[scalar-relativistic r2SCAN] an isolated pair of neutral Ag and La atoms, lowest electronic state found, spin-unrestricted (remark: spin-contaminated, so the true ground state's may differ): net number of unpaired spins (0.6 Å apart) = 2
[DFT (LDA)] wurtzite ZnO with Li on 16.7% of the cation sites and In on 16.7% of the cation sites, stress-free, one quasi-random Zn32Li8In8O48 cell (remark: not checked against measurements): lattice constant a = 3.244 Å, lattice constant c = 5.099 Å
[r2SCAN+rVV10] non-crystalline SiCN hydrogenated to 21 at.% H (cell formula Si46N32C26H28), one Xe atom, site of lowest insertion energy in one supercell, nearest atom of the unperturbed glass 2.35 Å from its center, tightest contact Xe–H 2.54 Å (remark: not checked against measurements; the glass is a bond-switching model): solution energy (from the free gas, negative if bound) = 0.30 eV, zero-point correction to the solution energy = 0.01 eV
[DFT-PBEsol] Sr and Ge co-doped wurtzite GaN (16.7% and 16.7% of cation sites, respectively), unstressed, disorder represented by a single Ga32Sr8Ge8N48 quasirandom cell (remark: the same calculation in r2SCAN+rVV10 missed its lab check): optical permittivity perpendicular to c = 6.61, optical permittivity along c = 6.72